Task: estimate the r²SCAN result for bismuth-doped 3C-SiC (F-43m) with [Bi_Si] = 7.6×10²⁰ cm⁻³ (1.56% of that sublattice) (periodic array of neutral dopants, at the undoped r2SCAN lattice, site symmetry -43m) (remark: not checked against measurements).
Answer: mean Bi nearest-neighbour bond length 2.134 Å, Bi off-centering distance 0.00 Å and mean nearest-neighbour distance at the substitution site in the pristine host 1.887 Å